Computed values

low-density a-InGaZnO₄ (ρ = 4.75 g/cm³), O atom (bonded to 1 In and 2 Ga; 3.26 Å from the defect) at an O vacancy (charge +2; the missing O was bonded to 1 In, 1 Ga and 1 Zn; nearest metals Zn at 2.0 Å, In at 2.3 Å, Ga at 2.9 Å, Zn at 3.2 Å and Ga at 3.3 Å) by HSE06 on r²SCAN geometries (remark: such values missed their lab check; a learned potential made the glass) -> quadrupole coupling C_Q of ¹⁷O 5.88 MHz
diamond cubic Si (Fd-3m), Al on Si's site next to Zn on Si's site, charge 0, spin 1/2, about Cs symmetry, nucleus: Si with 4 Si at 2.35 to 2.36 Å, 3.8 Å from the atom with the most spin, mean of 2 alike by PBEsol on HSE06 geometries (remark: the cell is far too small for this state) -> net spin on the atom (in its Voronoi cell) 0.019 electrons
yttrium-doped Hf₀.₅Zr₀.₅O₂ in the polar Pca2_1 phase, Y on 12.5% of cation sites with compensating V_O on 3.12% of O sites, (111) film, -2% epitaxial strain, one Hf₁₄Zr₁₄Y₄O₆₂ SQS supercell by r²SCAN+rVV10 -> volume per cation site 33.59 Å³, mean polar displacement of the anions from their fluorite sites 0.232 Å, mean in-plane stress (positive if tensile) -6.2 GPa
adsorbate-free C54-TiSi₂(001) with respect to amorphous HfO₂ with 6.7 surface OH groups/nm², initial uptake of MoO2Cl2 after the inhibitor butanal (100 Pa; a layer with a one-molecule gap in each cell wherever it stays), 10 Pa precursor partial pressure by transition-state theory on rev-vdW-DF2//r²SCAN+rVV10 (no better than guessing on published processes) (remark: this method missed its lab check on sticking probabilities; first steps on ideal surfaces, not a film's selectivity; one patch of a glass that a learned potential made; the slab has a lower form; this approach missed its lab check on selectivity; uptake on HfO2 is rough) -> log10 of the uptake rate on TiSi2(001) over that on HfO2 (250 °C) 0.0